Computed values

Crystal  Space group  Case  Method  Remark  Result
MgCu$_2$O$_4$  I4$_1$/a  -  WC  -  reciprocal of the direction-averaged inverse hole effective mass 2.806 m₀
Ruddlesden-Popper Sr2SnO4  I4/mmm  -2.4% biaxial strain in the (100) plane  PBE  -  reciprocal of the direction-averaged inverse hole effective mass 1.382 m₀; strain energy 14.40 meV/atom; mean in-plane stress σ$_∥$ (positive = tensile) -6.396 GPa
Ba$_2$TiSnO$_6$  Amm2  +2.4% axial strain in the [100] direction  optB88-vdW  -  reciprocal of the direction-averaged inverse hole effective mass 1.158 m₀; strain energy 4.635 meV/atom; axial stress under uniaxial loading (tensile positive) 4.306 GPa
K$_2$GeAs$_2$  Ibam  (001) in-plane biaxial strain of +3%  PBEsol  -  reciprocal of the direction-averaged inverse hole effective mass 0.976 m₀; strain energy 6.743 meV/atom; mean in-plane stress σ$_∥$ (positive = tensile) 1.243 GPa
BVO$_4$  I$\bar{4}$  at 4 GPa  MS2  doubtful  reciprocal of the direction-averaged inverse hole effective mass 3.010 m₀
Sc6SSe4Te4  -  sheet  PBEsol  doubtful: the gap is so narrow that the bands may be inverted  reciprocal of the direction-averaged inverse hole effective mass 0.231 m₀
Al3As2Sb  P3m1  +0.5% biaxial strain in the (0001) plane  LDA  -  reciprocal of the direction-averaged inverse hole effective mass 0.278 m₀; strain energy 0.509 meV/atom; mean in-plane stress σ$_∥$ (positive = tensile) 0.728 GPa
tetragonal perovskite RbTaO$_3$  -  -  PBE  doubtful  reciprocal of the direction-averaged inverse hole effective mass 1.545 m₀
Ga8P3As5  P2  -  LAK  -  reciprocal of the direction-averaged inverse hole effective mass 0.198 m₀
Li$_2$LuCl$_5$  I4/m  -0.75% axial strain in the [110] direction  LDA  doubtful  reciprocal of the direction-averaged inverse hole effective mass 1.084 m₀
Li2TaNbO6  R-3  -  r2SCAN  doubtful  reciprocal of the direction-averaged inverse hole effective mass 1.700 m₀
Ta3NbN4O4  Cm  -3% biaxial strain in the (100) plane, other dimensions held  r2SCAN  -  reciprocal of the direction-averaged inverse hole effective mass 1.011 m₀; mean in-plane stress σ$_∥$ (positive = tensile) -18.15 GPa